{"formula": "R8 Ge", "sg": "R-3", "case": "(11-20) surface, 17.5 Å film, hydrogen-capped", "xc": "PBE", "E_surf with the bulk solid and H2 molecules as reference states [J/m2]": 0.481}
{"formula": "wurtzite SiC(10-10) surface", "case": "8.0 Å film, hydrogen-capped", "xc": "PBEsol", "remark": "doubtful: it includes the strain energy of another functional's geometry", "E_surf with the bulk solid and H2 molecules as reference states [J/m2]": 0.000}
{"formula": "SnSi2Ge3(100) surface", "sg": "I-4m2, #119", "case": "4.1 Å film, hydrogen-capped", "xc": "r2SCAN", "E_surf with the bulk solid and H2 molecules as reference states [J/m2]": 0.264}
{"formula": "diamond cubic Si(001) surface", "case": "4.1 Å film, hydrogen-capped", "xc": "PET-OMat-S (machine-learned potential)", "E_surf with the bulk solid and H2 molecules as reference states [J/m2]": 0.372}
{"formula": "α-Sn(311) surface", "sg": "Fd-3m, #227", "case": "12.0 Å film, hydrogen-capped", "xc": "SevenNet-0 (machine-learned potential)", "E_surf with the bulk solid and H2 molecules as reference states [J/m2]": 0.551}
{"formula": "Si2GeSn", "sg": "R3m", "case": "(11-20) surface, 6.1 Å film, hydrogen-capped", "xc": "revPBE", "remark": "doubtful: it includes the strain energy of another functional's geometry", "E_surf with the bulk solid and H2 molecules as reference states [J/m2]": 0.213}
{"formula": "diamond (C)", "case": "(111) surface plane, 10.3 Å film, hydrogen-capped", "xc": "PW91", "E_surf with the bulk solid and H2 molecules as reference states [J/m2]": -1.033}
{"formula": "ordered Si0.5Ge0.5(100) surface", "sg": "Pmma, #51", "case": "5.9 Å film, hydrogen-capped", "xc": "PBE", "E_surf with the bulk solid and H2 molecules as reference states [J/m2]": 0.230}
{"formula": "ordered Ge0.75Sn0.25(10-10) surface", "sg": "P-3m1, #164", "case": "14.4 Å film, hydrogen-capped", "xc": "PBEsol", "E_surf with the bulk solid and H2 molecules as reference states [J/m2]": 0.325}
{"formula": "ordered Sn0.5Ge0.5(10-10) surface", "sg": "P-3m1, #164", "case": "7.4 Å film, hydrogen-capped", "xc": "rev-vdW-DF2", "remark": "doubtful: it includes the strain energy of another functional's geometry", "E_surf with the bulk solid and H2 molecules as reference states [J/m2]": 0.392}
{"formula": "Si3Ge", "sg": "Cc", "case": "(010) surface, 10.1 Å film, hydrogen-capped", "xc": "PBE", "E_surf with the bulk solid and H2 molecules as reference states [J/m2]": 0.119}
{"formula": "Ge2Si(100) surface", "sg": "C2/m, #12", "case": "18.0 Å film, hydrogen-capped", "xc": "PBE", "E_surf with the bulk solid and H2 molecules as reference states [J/m2]": 0.262}
{"formula": "ordered Ge0.75Si0.25(11-20) surface", "sg": "P3m1, #156", "case": "11.9 Å film, hydrogen-capped", "xc": "LAK", "remark": "doubtful: it includes the strain energy of another functional's geometry", "E_surf with the bulk solid and H2 molecules as reference states [J/m2]": 0.201}
{"formula": "Si3Ge2Sn(11-20) surface", "sg": "P3m1, #156", "case": "8.1 Å film, hydrogen-capped", "xc": "PET-OMat-S (machine-learned potential)", "E_surf with the bulk solid and H2 molecules as reference states [J/m2]": 0.125}
{"formula": "ordered Sn0.25Si0.25Ge0.5(11-20) surface", "sg": "R3m, #160", "case": "4.2 Å film, hydrogen-capped", "xc": "PET-OMAD-S (machine-learned potential)", "E_surf with the bulk solid and H2 molecules as reference states [J/m2]": 0.253}
{"formula": "SnSi5(11-20) surface", "sg": "P3m1, #156", "case": "7.9 Å film, hydrogen-capped", "xc": "SCAN", "remark": "doubtful: it includes the strain energy of another functional's geometry", "E_surf with the bulk solid and H2 molecules as reference states [J/m2]": 0.064}
{"formula": "Si3GeSn2(11-20) surface", "sg": "P3m1, #156", "case": "4.2 Å film, hydrogen-capped", "xc": "PBE", "E_surf with the bulk solid and H2 molecules as reference states [J/m2]": 0.207}
{"formula": "ordered Si0.5Sn0.5(0001) surface", "sg": "P-6m2, #187", "case": "21.1 Å film, hydrogen-capped", "xc": "PBEsol", "remark": "doubtful: it includes the strain energy of another functional's geometry", "E_surf with the bulk solid and H2 molecules as reference states [J/m2]": 0.411}